First-principles data

Crystal  Space group  System  Theory  Remark  Calculated electronic band gap [eV]
LuNi4Ga2Al  R-3m  ε_biax = -1% in the (10-10) plane  HSE06  -  0.00
Pt7Ge  Fm-3m  +2% uniaxial strain along [110]  PBEsol  -  0.00
Zr6In2N  P4/mmm  +0.5% uniaxial strain along [110]  BEEF-vdW  -  0.00
MgGeSe2  P4/mmm  -  vdW-DF-cx  doubtful: so small a gap may close between the k-points  0.02